DFT results

| Crystal | Space group | Method | Absorption cross section per unit volume of a small sphere in water from 400 to 700 nm [μm²/μm³] | Absorption cross section per unit volume of a small sphere in water from 700 to 1350 nm [μm²/μm³] |
|---|---|---|---|---|
| MgNi2Ge | P63/mmc | DFT (r2SCAN) | 23 | 7.2 |
| ZrCu4Ga | F-43m | DFT (r2SCAN) | 14 | 1.9 |
| calcium digermanide | P6_3mc | DFT (r2SCAN) | 6.2 | 1.5 |
| Ca2Ag4Zn5 | Fmmm | DFT (r2SCAN) | 26 | 4.3 |
| InSe6Ti3 | R-3 | r2SCAN+rVV10 | 14 | 6.6 |
| Mg5Ga2Al | P63/mmc | DFT (r2SCAN) | 7.4 | 4.1 |
| CaPd2Si3 | C2/m | DFT (r2SCAN) | 20 | 5.6 |
| IrSc4Zn3 | P4/mmm | DFT (r2SCAN) | 19 | 7.5 |
| hcp lutecium | - | DFT (r2SCAN) | 16 | 6.3 |
| CrMnNi2 | I4/mmm | DFT (r2SCAN) | 8.1 | 2.5 |
| In5Pd6Zr | Immm | DFT (r2SCAN) | 20 | 5.0 |
| SrPdPt2Ga4 | R-3m | DFT (r2SCAN) | 27 | 4.3 |
| AgGaMgSc | F-43m | DFT (r2SCAN) | 16 | 5.8 |
| BaIn2SnZn | I4mm | DFT (r2SCAN) | 11 | 4.8 |
| triiron silicide | Pm-3m | DFT (r2SCAN) | 17 | 5.3 |
| CaSe4Y3 | I4/mmm | DFT (r2SCAN) | 41 | 11 |
| O6PtRuSr | P312 | DFT (r2SCAN) | 11 | 5.0 |
| Nb5Ru2V | I4/mmm | DFT (r2SCAN) | 9.7 | 3.0 |
| Ga5RhZr | P4/mmm | DFT (r2SCAN) | 14 | 6.0 |
| Ca2PdAg | P4/mmm | DFT (r2SCAN) | 46 | 3.9 |
| Na2Ag3Cd | R-3m | DFT (r2SCAN) | 28 | 2.1 |
| IrNb14Rh | Cmmm | DFT (r2SCAN) | 12 | 3.0 |
| AuFe2Pt3 | P4/mmm | DFT (r2SCAN) | 13 | 4.7 |
| Ce2NiB10 | Pbam | DFT (r2SCAN) | 16 | 6.7 |